First-principles data

compound & symmetry & functional & volume per atom [Å³/atom] \\
\hline
Sn4GeC3 & P-43m & PBEsol & 18.6 \\